Computed values

According to DFT-PBE, orthorhombic Ti<sub>2</sub>NbN<sub>3</sub> in No. 71 has a formation energy of -1.47 eV/atom.